AgPbF6 [P-1]
functional: r2SCAN
ΔE_f: -1.78 eV per atom

Ba2HfSnO6 [R-3m]
functional: r2SCAN
cell volume per atom: 14.3 Å3/atom

Ni1 O7 Re1 V1 [No. 146]
functional: r2SCAN+U
ΔE_f: -1.85 eV per atom

UCo2Ge2 [C2/m]
functional: r2SCAN
calculated bandgap: 0.00 eV
experiment: UCo2Ge2 (HT modification, P4/nmm): band gap = 0 eV (a metal, no gap)